## 4H-silicon carbide, fluorine-for-carbon substitution paired with a carbon-on-silicon antisite, 4H polytype, charge +2, Cs symmetry, local vibrational mode: the 2nd highest of 3, mostly of atoms other than the defect's C and F, in a phonon gap
r2SCAN meta-GGA results
remark: its lab check passed, but had no case like this
harmonic vibrational wavenumber: 690 1/cm

## tungsten impurity at the CSL Σ9 (114)[11̄0] symmetric tilt boundary in fcc iridium, areal solute density 1/1.25 nm⁻²
r2SCAN meta-GGA results
remark: not checked against measurements; the parted cell's thin grains changed as it relaxed
ΔE_seg,FS from substitutional bulk Ir, minimum-energy site on either fracture surface, negative if bound: -0.42 eV

## a-SiO₂ with OH coverage of 4.1 nm⁻², C atom (in a molecule with no bond to the surface; bonded to H, 2 C and Ru; one of 5 alike) of intact adsorbed (2,4-dimethylpentadienyl)(ethylcyclopentadienyl)ruthenium, adsorption density 0.69 nm⁻²
r²SCAN ΔSCF on r²SCAN+rVV10 geometries results
remark: not checked against measurements; one small patch, and a learned potential made the glass; the surface is metastable, as it has a lower form
core-level C 1s binding-energy shift (relative to C bonded to H, 2 C and Ru in gaseous Ru(EtCp)(dmpd), a mean over 5 such atoms): 0.02 eV
initial-state part of the C 1s shift (relative to C bonded to H, 2 C and Ru in gaseous Ru(EtCp)(dmpd), a mean over 5 such atoms): 0.68 eV
final-state (screening) part of the C 1s shift (relative to C bonded to H, 2 C and Ru in gaseous Ru(EtCp)(dmpd), a mean over 5 such atoms): -0.66 eV

## a-Ga-Zn-O (cation ratio Ga:Zn = 2:1), O atom (bonded to 1 Ga and 2 Zn; 3.27 Å from the defect) at an O vacancy (charge 0; the missing O was bonded to 3 Ga; nearest metals Ga at 1.5 Å, Ga at 1.9 Å, Ga at 2.2 Å, Ga at 3.1 Å and Zn at 3.4 Å)
LAK on r²SCAN geometries results
remark: such values missed their lab check; a learned potential made the glass; includes a lasting rearrangement of the glass
C_Q(¹⁷O): 4.15 MHz

## amorphous In-Ga-Zn oxide (In:Ga:Zn = 1:1:2), O atom (bonded to 1 In, 1 Ga and 1 Zn at 1.83 to 2.18 Å), defect-free, quenched sample 8
r2SCAN meta-GGA results
remark: such values missed their lab check; a learned potential made the glass
C_Q(¹⁷O): 3.28 MHz
asymmetry parameter of the nuclear quadrupole interaction: 0.68

## reaction Co(tmeda)Cl2* + Si* → Co(tmeda)Cl* + SiCl* on Co/Si-terminated CoSi2(110), tmeda: tetramethylethylenediamine
optB88-vdW//rev-vdW-DF2 results
remark: this method puts whole depositions too far uphill
ΔrE for separately adsorbed species: -0.91 eV

## m-hafnia, tungsten-for-hafnium substitution paired with a silicon-for-hafnium substitution, spin state with total moment 1 μB for defect charge +1 and 2 μB for defect charge 0, metastable form of the defect at charge +1
r2SCAN meta-GGA results
remark: such values missed their lab check
full width at half maximum of the emission band at 0 K for electron capture at charge +1: 0.51 eV

## rutile stannic oxide (space group No. 136), yttrium-for-tin substitution, charge +1, spin 1, about C2v symmetry, nucleus: Sn with 6 O at 2.06 to 2.07 Å, 3.7 Å from the atom with the most spin, mean of 2 alike
PBEsol on HSE06 geometries results
remark: not a gapped ground state in this method
Voronoi spin population of the atom: -0.001 electrons

## gas-phase dissociation CoH(cod)⁺ (rearranged) → CoH⁺ + cod, cod: 1,5-cyclooctadiene
ωB97M-V//ωB97X-D3(BJ) results
remark: not checked against measurements; a ground state's spin is unsure; spin-contaminated
energy change on dissociation at 0 K: 3.21 eV

## SiH3N(CH3)2 adsorbed on Si-terminated Mo3Si(110) precovered with 3.0 CO per nm², 1.35 nm² cell
rev-vdW-DF2 results
largest Si-H bond length inside the adsorbate: 1.72 Å

## clean amorphous Al₂O₃ surface, one impact of a neutral 35 eV Ar atom, incident along the normal, aimed at a point 0.1 Å from the highest Al atom, on a line that passes 0.10 Å from Al 0.5 Å below the top and 1.69 Å from O at the top, slab at 0 K, at the moment of the greatest force on the projectile
r²SCAN+rVV10 on r²SCAN geometries results
remark: not checked against measurements; one trajectory, not a mean; a learned potential made the glass
potential energy V (zero for the slab at rest with the projectile far away): 17.54 eV

## an O vacancy with added NH near the interface of amorphous SiO2 on amorphous InGaZnO4 (model 2), 0.5 Å into the amorphous InGaZnO4 from interface 1
HSE06 hybrid DFT results
remark: one site in one model; the passivant doesn't stay bonded at the defect; this method missed its lab check
isotropic part of the 14N hyperfine tensor at the atom with the largest spin, charge state +5: 42.3 MHz